Computed values

[harmonic phonons in HSE06 (as a correction to r2SCAN's)] SrSc2O4 (Pnma): rms vibrational amplitude of oxygen along a single axis at 298 K with the HSE06 hybrid functional = 0.072 angstrom, average O phonon frequency (HSE06) = 404 cm^-1
[r2SCAN+rVV10] (0 4 1) TiTe5 surface (Cmcm): γ_surf = 0.25 J/m²
[r2SCAN+rVV10] SrAuIn (Pnma): formation energy from the elements = -0.73 eV per atom
[r2SCAN+rVV10] CaZnSe2 (Pmn21): volumetric mass density = 4.60 g/cm³, E_hull (compound itself excluded from the hull) = 137 meV atom⁻¹, cohesive energy (E_coh) = 3.77 eV per atom